Simulation summary

O$_6$ScY$_3$ [P3m1], substitutional Cl impurity at the O site (ClO) (next to 4 Y), 1 out of 18 | LDA | total spin magnetic moment of the cell 0.998 μB | largest single-site spin moment (m$_{max}$) 0.199 μB
Ni2GeSi [P21/m] | r²SCAN+rVV10 | electronic DOS in a window of about ±0.4 eV centered on the Fermi energy 0.293 states/eV per atom
lonsdaleite (carbon) [P6$_3$/mmc], (10$\bar{1}$1) facet, 8.7 Å layer with hydrogen surface passivation | PBE0@PBE | computed minimum direct band gap 3.801 eV [expt.: bulk C (diamond, Fd-3m): smallest direct gap = 7.4 eV (300 K)]
MoSeS (molybdenum sulfoselenide), two-dimensional (2D) nanosheet | PW91 (remark: doubtful) | VBM depth below vacuum 5.65 eV
Bi$_5$SbSeTe$_5$ [P3m1], neutral Sb self-interstitial (Sb$_\text{i}$), supercell size: 36 atoms, reference: pure elements | PBE+D3 (remark: doubtful: it includes the strain energy of another functional's geometry) | defect formation energy 2.31 eV
ordered Hf$_{0.5}$Ti$_{0.5}$Si [Pmc2$_1$] | PBE (remark: doubtful: the average over energy may be far from the value at the Fermi level itself, and can even change the other way) | electronic DOS in a window of about ±0.4 eV centered on the Fermi energy 0.371 states/eV per atom
In$_2$N$_5$Sc$_2$Y [C2/m] | PBE | conduction-band effective mass 0.49 m_0
In2Al2BAs5 [Cm], (010) surface, 6.0 Å film | PBEsol | computed band gap E$_g$ 0.26 eV
ordered Ge$_{0.5}$Si$_{0.5}$O$_2$ [C222$_1$], (110) facet, 10.2 Å thick layer | RPBE | computed minimum direct band gap 4.159 eV
ordered PtGe$_{0.5}$Si$_{0.5}$, (100)-oriented film, ~8 Å thick ({110} of the parent tetragonal lattice), outermost Ge replaced by Sn | r2SCAN | electronic DOS in a window of about ±0.2 eV centered on the Fermi energy 0.323 states/eV per atom
GaN (gallium mononitride) [R$\bar{3}$m], (11$\bar{2}$0) facet, 9.4 Å thick layer | HSE06@PBE | computed band gap E$_g$ 1.37 eV [expt.: bulk GaN (2H, P63mc): band gap = 3.4 eV]
B2 caesium hydride | PET-OMat-S (machine-learned potential) | ΔH$_f$ -0.13 eV/atom [expt.: CsH (cubic, Fm-3m): formation enthalpy = -50 kJ/mol]
Sn$_3$N$_4$ (tritin tetranitride) [P31c], substitutional O impurity at the N site (ON) (site 4 of 4), 1 out of 16 | PBEsol | a 9.113 Å | c 6.667 Å | avg. dopant–NN distance (3 neighbors) 2.082 Å | change in average atomic volume 1.326 %
BaPtSi [P2$_1$3], neutral Si antisite on the Pt site (SiPt), supercell size: 24 atoms, reference: pure elements | LDA (remark: doubtful: it includes the strain energy of another functional's geometry) | defect formation energy 1.87 eV
NaLiAl2S4 [P3m1], (11-20) surface, 9.6 Å film | PBEsol (remark: doubtful: it includes the strain energy of another functional's geometry) | specific surface energy 0.10 J/m^2
B20 nickel monosilicide [P2$_1$3], (001) facet, 8.9 Å thick layer | LDA | WF 4.85 eV [expt.: NiSi (Pnma): work function = 4.82 eV]
AlAs$_4$In$_5$P$_2$ [Pm], substitutional Si impurity at the As site (SiAs) (site 2 of 4), 1 out of 8 | LDA (remark: doubtful: it includes the strain energy of another functional's geometry) | substitution energy E$_{sub}$ 1.47 eV
HfTi$_2$ [P$\bar{6}$m2], (11$\bar{2}$0) facet, 7.0 Å thick layer | PBEsol | electronic DOS in a window of about ±0.2 eV centered on the Fermi energy 1.852 states/eV per atom
AlGa$_2$Sb$_3$ [I$\bar{4}$m2], (100) facet, 8.8 Å thick layer | r2SCAN | specific surface energy 0.58 J/m^2
β-HfNBr [R-3m], sheet, 3 layers | PBE+D3(BJ) | VBM depth below vacuum 6.09 eV
BaAg2S2 [P-3m1], (10-11) surface, 13.5 Å film | PBEsol (remark: doubtful: it includes the strain energy of another functional's geometry) | specific surface energy 0.61 J/m^2
α-quartz BeF2 [P3121], B substituting for Be, 1 in 9 | PBE | substitution energy E$_{sub}$ 6.89 eV
MnPtS4, sheet | PBE | VBM depth below vacuum 6.17 eV
MgZn7O8 [Pm], neutral O vacancy (site 4 of 8), 32-atom cell | PBE | computed width of the largest electronic gap close to E$_F$ 1.052 eV | computed highest occupied to lowest unoccupied eigenvalue gap 1.052 eV
ordered FeS$_{0.5}$Se$_{0.5}$ [P4mm], two-dimensional (2D) nanosheet, number of layers: 1 | LDA (remark: doubtful) | WF 5.04 eV
TiSiO4 [Pmn21], (100) surface, 8.5 Å film | HSEsol | EA 3.71 eV
ZrO$_2$ (zirconium(IV) oxide) [C2/m], (100) facet, 19.0 Å thick layer | r2SCAN | EA 2.48 eV [expt.: ZrO2 (phase not stated): electron affinity = 2.07 eV]
CoMnScTa [P4mm] | SevenNet-0 (machine-learned potential) | K$_0$ 182 GPa
HT-clinoenstatite magnesium metasilicate, (001) facet, 9.8 Å thick layer | PBEsol | computed band gap E$_g$ 3.01 eV [expt.: bulk MgSiO3 (enstatite, Pbca): band gap = 8.8 eV (300 K, normal-incidence specular reflectance)]
L10 FeNi [P4/mmm], (110) facet, 8.9 Å thick layer | PET-OMat-S (machine-learned potential) | specific surface energy 2.48 J/m^2
zincblende cadmium monoxide, neutral vacancy on the Cd sublattice (VCd), 32 atoms per supercell | r2SCAN | total spin magnetic moment of the cell 2 μB | largest single-site spin moment (m$_{max}$) 0.292 μB
Hf5ZrN6 [P-6m2] | PET-OMAD-S (machine-learned potential) | K$_0$ 244 GPa